Calculations on Ca₂P (Pnnm, No. 58) with WC yield a calculated band gap E_g of 0.0 eV.
Calculations on Ta2O5 (Cmmm) with B3PW91 yield a calculated band gap E_g of 3.9 eV. As measured, Ta2O5 (phase not stated) has a band gap of 3.9 eV.
Calculations on MgZnSc₄O₈ (R3m, No. 160) (at the lattice parameters of MgZnGa₄O₈) with DD-r2SCANH yield a calculated band gap E_g of 6.8 eV.
With DFT (PBEsol), we obtain for BeRu₃Ti₄ (Im-3m, No. 229) a calculated band gap E_g of 0.0 eV.